Calculated properties

According to DFT (r2SCAN), IrIn2 (Fddd) (r2SCAN structure, axes a < b < c) has a vF (Fermi-surface average) of 6.14 ×10⁵ m/s.
At the DFT (r2SCAN) level, Zr₅Pb₃Te (P6₃/mcm) (r²SCAN geometry) shows a vF (Fermi-surface average) of 3.89 ×10⁵ m/s.